{"formula": "Ru2Si", "sg": "#62", "case": "free-standing 0.61 nm diameter [010] nanowire, 9 atoms per unit cell, composition Ru6Si3", "xc": "r2SCAN", "broken-bond fraction of the ideal bulk-truncated structure (bulk bonds ≤ 2.94 Å) [%]": 41, "undercoordinated atom fraction (as cut, before relaxation) [%]": 100}